At the r2SCAN+rVV10 level, Cs3Y2USe6 (cesium yttrium uranium selenide) (space group C2/m, No. 12) shows an electron effective mass m* of 0.50 m₀.
At the r2SCAN level, KNaAs2O6 (space group C2/c, No. 15) shows an electron effective mass m* of 0.56 m₀.
According to r2SCAN, the Y-Ta-Pd-Sn compound YTaPd2Sn2 (space group Pmn21, No. 31) has an electron effective mass m* of 0.65 m₀.
According to r2SCAN, Na5AgO4 (space group C2/m) has an electron effective mass m* of 1.30 m₀.
At the r2SCAN level, NbO2F (space group Cc, No. 9) shows an electron effective mass m* of 0.81 m₀.
According to r2SCAN, Sr3ReH7 (strontium rhenium hydride) (space group P63/mmc, No. 194) has an electron effective mass m* of 1.00 m₀.
According to r2SCAN, SrCeMoN4 (strontium cerium molybdenum nitride) (space group P21/m, No. 11) has an electron effective mass m* of 22.00 m₀.
According to r2SCAN+rVV10, C11H11CdNO5 (space group P-1) has an electron effective mass m* of 29.00 m₀.